Simulation summary

We ran r²SCAN on monoclinic Ca$_2$Ir$_2$Ga (space group #15) and found that its electronic density of states at the Fermi level N(E$_F$) is 0.52 per eV per atom.

When orthorhombic Ba$_3$PdP$_4$ (space group #71) is calculated with r2SCAN+rVV10, the electronic density of states at the Fermi level N(E$_F$) is 0.24 per eV per atom.

When monoclinic HfZrTiNiPd$_3$As$_4$ (space group #6) is calculated with r²SCAN, the electronic density of states at the Fermi level N(E$_F$) is 0.10 per eV per atom.

When monoclinic Mn$_6$Ge$_5$ (space group #12) is calculated with r²SCAN, the electronic density of states at the Fermi level N(E$_F$) is 0.45 per eV per atom.

When hexagonal SmMgTl (space group #189) is calculated with r²SCAN, the electronic density of states at the Fermi level N(E$_F$) is 0.10 per eV per atom.

When ZrOsAs (space group P-62m) is calculated with r²SCAN, the electronic density of states at the Fermi level N(E$_F$) is 0.70 per eV per atom.

We ran r²SCAN on Sr2Ga3Al (space group Fmmm) and found that its electronic density of states at the Fermi level N(E$_F$) is 0.42 per eV per atom.

We ran r²SCAN on tetragonal NbPt$_2$Cu (space group #139) and found that its electronic density of states at the Fermi level N(E$_F$) is 0.41 per eV per atom.

When tetragonal Zn$_2$InSb$_2$ (space group #139) is calculated with r2SCAN+rVV10, the electronic density of states at the Fermi level N(E$_F$) is 0.31 per eV per atom.

When Sc4Pt3 (space group R-3) is calculated with r²SCAN, the electronic density of states at the Fermi level N(E$_F$) is 0.67 per eV per atom.

We ran r²SCAN on orthorhombic SrRhCu (space group #74) and found that its electronic density of states at the Fermi level N(E$_F$) is 0.63 per eV per atom.

When cubic GaW$_4$S$_8$ (space group #216) is calculated with r²SCAN, the electronic density of states at the Fermi level N(E$_F$) is 0.63 per eV per atom.

We ran r²SCAN on orthorhombic ZrRhCu (space group #44) and found that its electronic density of states at the Fermi level N(E$_F$) is 0.39 per eV per atom.

When cubic MgPdCuAu (space group #216) is calculated with r²SCAN, the electronic density of states at the Fermi level N(E$_F$) is 0.33 per eV per atom.

We ran r²SCAN on trigonal Zr$_3$TiSb$_2$P$_2$ (space group #156) and found that its electronic density of states at the Fermi level N(E$_F$) is 0.28 per eV per atom.

When orthorhombic YMgGaSn (space group #47) is calculated with r²SCAN, the electronic density of states at the Fermi level N(E$_F$) is 0.38 per eV per atom.

When orthorhombic CuIn$_2$ (space group #70) is calculated with r²SCAN, the electronic density of states at the Fermi level N(E$_F$) is 0.32 per eV per atom.

We ran r²SCAN on trigonal LaYNi$_2$P$_2$ (space group #164) and found that its electronic density of states at the Fermi level N(E$_F$) is 0.45 per eV per atom.

We ran r²SCAN on hexagonal InTaSe$_2$ (space group #187) and found that its electronic density of states at the Fermi level N(E$_F$) is 0.49 per eV per atom.

When Rh5Al2As (space group Pbam) is calculated with r²SCAN, the electronic density of states at the Fermi level N(E$_F$) is 0.68 per eV per atom.

We ran r²SCAN on orthorhombic La$_{12}$Pd$_5$Sn (space group #71) and found that its electronic density of states at the Fermi level N(E$_F$) is 0.95 per eV per atom.

When Y5MgAl3 (space group P63/mcm) is calculated with r²SCAN, the electronic density of states at the Fermi level N(E$_F$) is 0.80 per eV per atom.

We ran r²SCAN on orthorhombic LaCo$_2$Zn (space group #51) and found that its electronic density of states at the Fermi level N(E$_F$) is 0.44 per eV per atom.

When triclinic MgTiZn$_3$ (space group #2) is calculated with r²SCAN, the electronic density of states at the Fermi level N(E$_F$) is 0.44 per eV per atom.

When orthorhombic RhAuAl$_2$ (space group #38) is calculated with r²SCAN, the electronic density of states at the Fermi level N(E$_F$) is 0.35 per eV per atom.

When trigonal V$_2$Mo$_3$Cr$_4$ (space group #164) is calculated with r²SCAN, the electronic density of states at the Fermi level N(E$_F$) is 0.53 per eV per atom.

We ran r²SCAN on hexagonal Ti$_2$NiP$_2$ (space group #194) and found that its electronic density of states at the Fermi level N(E$_F$) is 0.31 per eV per atom.

When Y3PdGa12 (space group P4/mmm) is calculated with r²SCAN, the electronic density of states at the Fermi level N(E$_F$) is 0.35 per eV per atom.

We ran r²SCAN on rhombohedral BaCaAg$_{17}$ (space group #160) and found that its electronic density of states at the Fermi level N(E$_F$) is 0.25 per eV per atom.

When cubic Au$_2$PdIn (space group #216) is calculated with r²SCAN, the electronic density of states at the Fermi level N(E$_F$) is 0.31 per eV per atom.

When Hf2TiNiCu2Al3 (space group Amm2) is calculated with r²SCAN, the electronic density of states at the Fermi level N(E$_F$) is 0.42 per eV per atom.

When orthorhombic Pd$_2$AuIn$_2$ (space group #36) is calculated with r²SCAN, the electronic density of states at the Fermi level N(E$_F$) is 0.32 per eV per atom.